trigonal Co-Cu-In compound CoCu4In3 [P3m1]; SCAN+rVV10 (remark: doubtful: it includes the strain energy of another functional's geometry); formation energy 0.33 eV/atom
tetragonal U-Co-Ga compound UCoGa5 [P4/mmm]; LDA; formation energy -0.33 eV/atom
orthorhombic ordered In0.5Al0.5As0.75Sb0.25 [Fmm2]; HSE06 (remark: doubtful: it includes the strain energy of another functional's geometry); formation energy -0.41 eV/atom
Rb2PdHg2Cl8 [C2/m]; PBEsol; formation energy -1.08 eV/atom
TaPt2Cu [P4/mmm]; HSE06 (remark: doubtful: it includes the strain energy of another functional's geometry); formation energy -0.59 eV/atom
rhombohedral Ru-Co-Rh compound RuCo3Rh [R3m]; r2SCAN (remark: doubtful: it includes the strain energy of another functional's geometry); formation energy 0.12 eV/atom
LuHf2NbO8 [I-4m2]; PBEsol; formation energy -3.03 eV/atom
Mg4NiRhPd2Sb4 [I222]; r2SCAN (remark: doubtful: it includes the strain energy of another functional's geometry); formation energy -0.52 eV/atom